DFT results

GGA-PBEsol gives MgAg3Ga3 (R-3m) a bulk modulus K of 73 GPa. rigid-ion Morse (force field) gives Ca₅SrO₆ (C2/m) a bulk modulus K of 110 GPa. PET-OMat-S (machine-learned potential) predicts that TiZrTe₃ (P2₁/m) has a bulk modulus K of 45 GPa. PET-OMAD-S (machine-learned potential) predicts that Al₂In₃BAs₆ (Cm) has a bulk modulus K of 64 GPa. vdW-DF-C09 predicts that CrLiBr₄ (P2/m) has a bulk modulus K of 25 GPa. r²SCAN gives Zr₄Hf₂CO₂ (C2/m) a bulk modulus K of 171 GPa. GGA-PBEsol gives ZnHgMgS₃ (Imm2) a bulk modulus K of 65 GPa. EAM (force field) predicts that W₈Ti (I4/mmm) has a bulk modulus K of 275 GPa. MACE-MPA-0 (machine-learned potential) gives RhRuTe₄ (P2₁/c) a bulk modulus K of 97 GPa. GGA-PBEsol predicts that W₂Zr₂C₃ (R3̄m) has a bulk modulus K of 279 GPa. r²SCAN predicts that LuGe (P2₁/m) has a bulk modulus K of 91 GPa. MACE-MPA-0+D3(BJ) (machine-learned potential) gives Lu₂S₃O (Cm) a bulk modulus K of 70 GPa. MACE-MPA-0 (machine-learned potential) predicts that NiNbSi (P4/nmm) has a bulk modulus K of 208 GPa. PET-OMat-S (machine-learned potential) predicts that TiHfMoNbO₈ (P2) has a bulk modulus K of 166 GPa. PET-OMat-S (machine-learned potential) predicts that Hf₂Mg₂SbAs (Cmcm) has a bulk modulus K of 68 GPa. SevenNet-l3i5 (machine-learned potential) predicts that La2GaTe (Cmcm) has a bulk modulus K of 46 GPa. GGA-PBEsol gives Ti3Au3Zn3Al2Ga (P-1) a bulk modulus K of 135 GPa. SevenNet-l3i5+D3(BJ) (machine-learned potential) gives Zr₂N₂O (I4/mmm) a bulk modulus K of 146 GPa. PET-OMAD-S+D3(BJ) (machine-learned potential) predicts that Al₃GaAs₂P₂ (Pm) has a bulk modulus K of 79 GPa. rVV10 gives GaSI (Pmn21) a bulk modulus K of 21 GPa. PET-OMat-S (machine-learned potential) gives PdNiIr₁₀ (I4/mmm) a bulk modulus K of 296 GPa. r²SCAN predicts that Ni₂CoPtSi₂ (P4mm) has a bulk modulus K of 225 GPa. MACE-MPA-0 (machine-learned potential) gives Si₂GeO₆ (C2) a bulk modulus K of 42 GPa. SevenNet-0 (machine-learned potential) gives Ga5PAs3Sb (Imm2) a bulk modulus K of 57 GPa.